freestanding (010)-oriented Hf0.5Zr0.5O2 thin film 6 cation layers thick, cut from the ferroelectric orthorhombic Pca2_1 phase, clean 1×2 slab, polar axis along c, alternating Hf/Zr layers by r2SCAN+rVV10 (remark: not checked against measurements) -> relative energy of the parent bulk polymorph, referenced to bulk monoclinic P21/c 38.7 meV per cation
(101) surface of α-cristobalite SiO2 with a single-silanol density of 4.9 nm⁻², Ru atom (in a molecule with no bond to the surface; bonded to 10 C) of intact adsorbed (2,4-dimethylpentadienyl)(ethylcyclopentadienyl)ruthenium, surface coverage 0.61 nm⁻² by r2SCAN+rVV10 -> min. Ru-C bond distance 2.15 angstrom, maximum Ru–C bond length 2.27 angstrom, Δz above the uppermost heavy atom of the adsorbate-free surface 2.5 angstrom
gas-phase formation of MoH(O)Cl3 and BH2Cl from MoOCl4 and BH3 via ligand exchange by PBE0-D3(BJ)//ωB97X-D3(BJ) (remark: not checked against measurements) -> enthalpy of reaction at 298 K -49.3 kJ/mol
amorphous InGaZnO4 (cooled at 270 K/ps), O atom (of a hydroxyl; neighbours Ga at 1.89 Å (which has 4 O), Zn at 2.00 Å (4 O), In at 2.48 Å (6 O); H at 1.017 Å; 1.02 Å from the defect) at interstitial H (charge +1; as a hydroxyl; nearest metals Zn at 2.4 Å, In at 2.6 Å, Ga at 2.6 Å, In at 2.8 Å and In at 2.9 Å) by LAK ΔSCF on r2SCAN geometries (remark: a learned potential made the glass; without the cell's charged background, about 0.2 eV higher per unit of positive charge) -> O 1s XPS binding energy shift vs. the mean over O atoms in the defect-free film 1.46 eV
Al(CH3)2/NiAl(110) (Al/Ni termination, Cp precoverage 3.7 nm⁻²), surface cell area 1.64 nm² by optB88-vdW//rev-vdW-DF2 (remark: the same calculation in rev-vdW-DF2 missed its lab check on clean surfaces; an adsorbed state may be short-lived; the clean surface's cell may differ in width) -> weakening of adsorption relative to the clean surface (positive if weaker) 0.57 eV
Ir(111) with adsorbed IrI3 by rev-vdW-DF2 (remark: this method missed its lab check on binding energies) -> G_ads (harmonic), 10 Pa, 200 °C -4.65 eV, G_ads (harmonic), 10 Pa, 300 °C -4.35 eV, G_ads (harmonic), 10 Pa, 400 °C -4.04 eV
the aqueous cleavage of the Si-O bond of Si(OH)3-OSiH3 (a cluster model of SiO2) by H2F3⁻, 3 further explicit waters, etchant at 1 mol/L, associative path by ωB97M-V/C-PCM//B3LYP-D4 (remark: this method missed its lab check; in ωB97M-V/SMD it lies below a neighboring minimum, so is no barrier from that side) -> ΔG‡ of TS4 (Si–O bond scission) measured from the separated reactants at 25 °C 40.0 kJ/mol
ZnTe (F-43m), (110) antiphase boundary, laterally displaced from the ideal geometry, in-plane biaxial strain ε = −2% by HSE06 on r2SCAN geometries (remark: not checked against measurements) -> planar fault energy 1303 mJ/m²
diamond-cubic Ge (Fd-3m), vanadium at a substitutional site, charge state -1, 2 unpaired electrons, free-carrier scattering neglected, defect concentration 1 × 10²⁰ cm⁻³ by HSE06 (partly with r2SCAN force constants) + T-matrix and Boltzmann transport (remark: the same calculation in r2SCAN missed its lab check on dopants that give free carriers; leaves out scattering by the defect's spin or reorientation; from a small supercell, whose images affect the defect strongly) -> κL (300 K, defect mass perturbation only) 64.5 W/(m K), lattice thermal conductivity at room temperature with defect scattering from force-constant changes only 40.2 W/(m K)
gas-phase dissociative electron attachment e⁻ + RhCp(CO)(OH2) → Rh(CO)(OH2)⁻ + Cp by ωB97M-V//ωB97X-D3(BJ) (remark: not checked against measurements) -> thermochemical onset at 0 K 1.96 eV
bare bixbyite Y2O3(111), reaction Y(HCOO)* + HCOOH(g) → Y(HCOO)2* + H* (on O) at a top Y atom (originally bonded to 5 O), 1.94 nm² cell by RPBE//r2SCAN+rVV10 (remark: not checked against measurements; a state may be metastable) -> reaction energy of ligand uptake -1.45 eV
Ni13In9 (C2/m), r2SCAN-relaxed structure, b < c < a by r2SCAN + Boltzmann transport with a constant mean free path (remark: this method missed its lab check; the bands' parts of the mean Hall coefficient nearly cancel, so unequal scattering could change even its sign) -> apparent charge-carrier density from the modulus of the mean Hall constant at 295 K 5.84 ×10²² cm⁻³, Hall mobility per nm of mean free path at 295 K 0.625 cm² V⁻¹ s⁻¹